one-shot HSE06 on r²SCAN+rVV10 orbitals and geometries predicts that an unsupported (111) nanosheet comprising 6 cationic layers of orthorhombic Pca21-HfO2 (polar axis c, with 1 × (OH⁻ added on the positive face and H⁺ added on the negative face), doped with 1 Al for Hf and 1 interstitial H per 45 Å² cell, dopants in the middle layers) (remark: not checked against measurements) has a solution energy (corundum and H2O consumed, monoclinic HfO2 formed) of 1.108 eV per Al.
LDA on r²SCAN+rVV10 geometries predicts that an unsupported (111) nanosheet comprising 6 cationic layers of orthorhombic Pca21-ZrO2 (polar axis c, 1×2 cell, with 2 × (OH⁻ added on the positive face and H⁺ added on the negative face), doped with 2 Al for Zr and 1 O vacancy per 92 Å² cell, dopants in the outermost cation layer at the polarization's positive face) (remark: not checked against measurements; includes a lasting rearrangement of the host) has an E_sol (α-Al2O3 and m-ZrO2 references) of 0.455 eV per Al.